{"compound": "rhombohedral Ga5Al2P4Sb3", "space_group": "R3m, no. 160", "system": "+2.4% biaxial strain in the (10-10) plane", "method": "DFT-r2SCAN", "a [Å]": 4.054, "c-axis lattice parameter [Å]": 71.83, "mass density [g/cm³]": 4.268, "average nearest-neighbor distance [Å]": 2.461, "min. Sb–1NN distance [Å]": 2.589, "distance from antimony to the furthest atom in its first coordination sphere [Å]": 2.712}
{"compound": "tetragonal CuSnSb2", "space_group": "I-42d, no. 122", "system": "at 4.5 GPa", "method": "DFT-r2SCAN", "a [Å]": 6.048, "c-axis lattice parameter [Å]": 12.04, "mass density [g/cm³]": 6.423, "average nearest-neighbor distance [Å]": 2.544, "min. Sb–1NN distance [Å]": 2.463, "distance from antimony to the furthest atom in its first coordination sphere [Å]": 2.463}
{"compound": "tetragonal VMo5Ge2", "space_group": "P-4m2, no. 115", "method": "DFT-r2SCAN", "a [Å]": 4.930, "c-axis lattice parameter [Å]": 4.856, "mass density [g/cm³]": 9.510, "average nearest-neighbor distance [Å]": 2.512}
{"compound": "trigonal InAl4BAs6", "space_group": "P3m1, no. 156", "method": "DFT-r2SCAN", "a [Å]": 3.974, "c-axis lattice parameter [Å]": 19.58, "mass density [g/cm³]": 4.237, "average nearest-neighbor distance [Å]": 2.381}
{"compound": "tetragonal HfZrTi2Pd2", "space_group": "I4/mmm, no. 139", "system": "I4/mmm order with 100% unlike pairs", "method": "DFT-r2SCAN", "a [Å]": 4.504, "c-axis lattice parameter [Å]": 21.07, "mass density [g/cm³]": 8.986, "average nearest-neighbor distance [Å]": 2.814}
{"compound": "cubic CS2", "space_group": "Pa-3, no. 205", "method": "HSE06+D3", "a [Å]": 7.167, "mass density [g/cm³]": 1.374, "average nearest-neighbor distance [Å]": 1.542, "min. S–1NN distance [Å]": 1.542, "distance from sulfur to the furthest atom in its first coordination sphere [Å]": 1.542, "experiment": "CS2 (phase not stated): density = 1.5539 g/cm³ (157.5 K)"}
{"compound": "monoclinic Ag2ZnSnSTe3", "space_group": "Cm, no. 8", "system": "+1% biaxial strain in the (001) plane", "method": "DFT-PBEsol", "a [Å]": 8.537, "lattice parameter b [Å]": 8.757, "c-axis lattice parameter [Å]": 7.489, "mass density [g/cm³]": 5.859, "average nearest-neighbor distance [Å]": 2.523, "min. Zn–1NN distance [Å]": 2.361}
{"compound": "orthorhombic BaCr2O5", "space_group": "Pmmn, no. 59", "system": "+1.5% uniaxial strain along [001]", "method": "DFT-HSE06", "a [Å]": 3.942, "lattice parameter b [Å]": 10.18, "c-axis lattice parameter [Å]": 5.709, "mass density [g/cm³]": 4.658, "average nearest-neighbor distance [Å]": 1.850, "min. O–1NN distance [Å]": 1.661}
{"compound": "tetragonal Ba2Ca2SbBiS", "space_group": "I4mm, no. 107", "method": "DFT-HSE06", "a [Å]": 5.268, "c-axis lattice parameter [Å]": 18.12, "mass density [g/cm³]": 4.738, "average nearest-neighbor distance [Å]": 3.025}
{"compound": "stolzite (PbWO4)", "system": "+0.5% uniaxial strain along [001]", "method": "DFT-HSE06", "a [Å]": 5.495, "c-axis lattice parameter [Å]": 12.17, "mass density [g/cm³]": 8.223, "average nearest-neighbor distance [Å]": 1.928, "min. O–1NN distance [Å]": 1.786, "distance from oxygen to the furthest atom in its first coordination sphere [Å]": 1.786, "experiment": "unstrained PbWO4 (I41/a): density = 8.52 g/cm³; unstrained PbWO4 (PbWO4-I, scheelite type, I41/a): a = 5.462, c = 12.048 Å"}
{"compound": "tetragonal Mg7MnO8", "space_group": "P4/mmm, no. 123", "system": "-0.5% uniaxial strain along [110]", "method": "DFT-r2SCAN", "a [Å]": 4.223, "c-axis lattice parameter [Å]": 8.483, "mass density [g/cm³]": 3.875, "average nearest-neighbor distance [Å]": 2.096, "min. O–1NN distance [Å]": 2.048, "distance from oxygen to the furthest atom in its first coordination sphere [Å]": 2.194}
{"compound": "orthorhombic Nb3Mo2Ru", "space_group": "Cmmm, no. 65", "method": "DFT-r2SCAN", "a [Å]": 4.520, "lattice parameter b [Å]": 13.59, "c-axis lattice parameter [Å]": 6.403, "mass density [g/cm³]": 9.653, "average nearest-neighbor distance [Å]": 2.763}
{"compound": "monoclinic Ti4MnSe8", "space_group": "C2/m, no. 12", "method": "DFT-PBEsol", "a [Å]": 11.86, "lattice parameter b [Å]": 7.031, "c-axis lattice parameter [Å]": 8.458, "mass density [g/cm³]": 5.757, "average nearest-neighbor distance [Å]": 2.510, "cell angle beta (conventional cell) [deg]": 134.1}
{"compound": "gamma-MoNi3", "system": "+2.4% biaxial strain in the (001) plane", "method": "DFT-r2SCAN", "a [Å]": 4.299, "lattice parameter b [Å]": 5.097, "c-axis lattice parameter [Å]": 4.335, "mass density [g/cm³]": 9.511, "average nearest-neighbor distance [Å]": 2.492, "min. Mo–1NN distance [Å]": 2.501, "experiment": "MoNi3 (oP8, Pmmn): a = 5.06 Å (on the paper's own axes)"}
{"compound": "hexagonal MoGe2", "space_group": "P6222, no. 180", "system": "-0.75% biaxial strain in the (0001) plane", "method": "DFT-r2SCAN", "a [Å]": 4.770, "c-axis lattice parameter [Å]": 6.797, "mass density [g/cm³]": 8.973, "average nearest-neighbor distance [Å]": 2.651, "min. Mo–1NN distance [Å]": 2.652, "distance from molybdenum to the furthest atom in its first coordination sphere [Å]": 2.756, "experiment": "unstrained MoGe2 (β, MoSi2 type, I4/mmm): density = 8.91 g/cm³ (X-ray)"}
{"compound": "tetragonal V10MnCuSi4", "space_group": "I-42m, no. 121", "system": "at 10 GPa", "method": "DFT-r2SCAN", "a [Å]": 6.455, "c-axis lattice parameter [Å]": 9.200, "mass density [g/cm³]": 6.413, "average nearest-neighbor distance [Å]": 2.331, "min. V–1NN distance [Å]": 2.189, "distance from vanadium to the furthest atom in its first coordination sphere [Å]": 2.851}
{"compound": "Ti2Rh", "space_group": "I4/mmm", "system": "+1.5% uniaxial strain along [001]", "method": "DFT-r2SCAN", "a [Å]": 3.036, "c-axis lattice parameter [Å]": 9.957, "mass density [g/cm³]": 7.187, "average nearest-neighbor distance [Å]": 2.681, "min. Rh–1NN distance [Å]": 2.681, "distance from rhodium to the furthest atom in its first coordination sphere [Å]": 2.681, "experiment": "unstrained Ti2Rh (MoSi2 type, I4/mmm): a = 3.078, c = 9.882 Å; unstrained Ti2Rh (phase not stated): density = 6.76 g/cm³"}
{"compound": "tetragonal GaAlPSb", "space_group": "P-4m2, no. 115", "method": "DFT-r2SCAN", "a [Å]": 4.104, "c-axis lattice parameter [Å]": 11.64, "mass density [g/cm³]": 4.226, "average nearest-neighbor distance [Å]": 2.471}
{"compound": "trigonal CuRhF6", "space_group": "P-31c, no. 163", "method": "DFT-r2SCAN", "a [Å]": 4.793, "c-axis lattice parameter [Å]": 9.040, "mass density [g/cm³]": 5.178, "average nearest-neighbor distance [Å]": 1.946}
{"compound": "tetragonal Ti4TaAl5", "space_group": "P4/mmm, no. 123", "system": "+1.6% biaxial strain in the (001) plane", "method": "DFT-r2SCAN", "a [Å]": 2.857, "c-axis lattice parameter [Å]": 20.14, "mass density [g/cm³]": 5.125, "average nearest-neighbor distance [Å]": 2.844, "min. Ta–1NN distance [Å]": 2.857, "distance from tantalum to the furthest atom in its first coordination sphere [Å]": 2.884}
{"compound": "hexagonal Hf3Ti3CoSeS", "space_group": "P-6, no. 174", "method": "DFT-r2SCAN", "a [Å]": 7.034, "c-axis lattice parameter [Å]": 3.429, "mass density [g/cm³]": 9.596, "average nearest-neighbor distance [Å]": 2.570, "min. Se–1NN distance [Å]": 2.733, "distance from selenium to the furthest atom in its first coordination sphere [Å]": 2.781}
{"compound": "BNH2", "space_group": "P43212", "system": "at 2 GPa", "method": "r²SCAN+D3(BJ)", "a [Å]": 5.076, "c-axis lattice parameter [Å]": 14.95, "mass density [g/cm³]": 1.389, "average nearest-neighbor distance [Å]": 1.098, "min. H–1NN distance [Å]": 1.008, "distance from hydrogen to the furthest atom in its first coordination sphere [Å]": 1.192, "experiment": "BNH2 (tetragonal, P41212) at ambient pressure: a = 5.463, c = 16.315 Å (160 K), density = 1.115 g/cm³ (115 K, calculated from lattice parameters)"}
{"compound": "TaV3B4", "space_group": "Cm", "system": "Cm order", "method": "DFT-r2SCAN", "a [Å]": 6.224, "lattice parameter b [Å]": 6.025, "c-axis lattice parameter [Å]": 4.393, "mass density [g/cm³]": 8.127, "average nearest-neighbor distance [Å]": 2.035}
{"compound": "C9H7N5", "space_group": "P-1", "system": "at 4.5 GPa", "method": "HSE06+D3", "a [Å]": 5.402, "lattice parameter b [Å]": 6.656, "c-axis lattice parameter [Å]": 10.63, "mass density [g/cm³]": 1.734, "average nearest-neighbor distance [Å]": 1.159, "min. H–1NN distance [Å]": 1.076}